Calculated properties

Compound	System	Theory	Remark	Quadrupole coupling C_Q of ⁷¹Ga [MHz]
amorphous InGaZnO4	Ga atom (bonded to 4 O; 3.61 Å from the defect) at interstitial H (charge -1; as H on metal; nearest metals In at 1.7 Å, Ga at 1.9 Å, Ga at 2.9 Å, In at 3.4 Å and In at 3.5 Å)	HSE06 on r²SCAN geometries	such values missed their lab check; a learned potential made the glass; usually not the lowest form at this charge; the sign means little, as η is near 1	17.0